gallium phosphide (#216), Si substituting for Ga at the Ga-core 60° perfect dislocation, Burgers vector 1/2⟨110⟩, line along ⟨110⟩, glide plane (111), core structure: glide set, with a 5/7 ring and a single period, one defect per 15.4 Å of line
functional: r2SCAN
remark: not checked against measurements; includes the potential of a charged line, which depends on the cell
+1/-1 charge-state transition energy at the dislocation core, referenced to the bulk valence band edge: 0.69 eV

N_O in amorphous In-Ga-Zn-O (In:Ga:Zn = 3:1:1), O site with d(O–Zn) = 1.92 Å and d(O–In) = 2.06, 2.08 Å in the defect-free cell
functional: HSE06
remark: a learned potential made the glass; not checked against measurements, and a related check on crystals missed; a single hole may be bound too weakly; one site in one model; includes a lasting rearrangement of the glass
(+1/0) CTL below the CBM: 0.31 eV
(+1/0) CTL above the VBM: 1.84 eV

N diffusion along the Σ13 (320)[001] symmetric tilt grain boundary in fcc Cu
functional: RPBE
remark: the same calculation in r2SCAN missed its lab check
solute segregation energy from the preferred site in bulk copper (negative for binding): -0.59 eV

2H-tungsten disulfide (#194), C_S-V_W, 2H polytype, at the measured lattice, charge -2, C1 symmetry, atom: the defect's C, with 2 S and 2 W as neighbours
functional: r2SCAN
Einstein frequency along the stiffest axis (all other atoms fixed): 748 cm⁻¹
single-atom vibrational frequency along the axis of intermediate stiffness with all other atoms frozen: 684 cm⁻¹
lowest principal Einstein frequency of the atom with the rest of the lattice held fixed: 511 cm⁻¹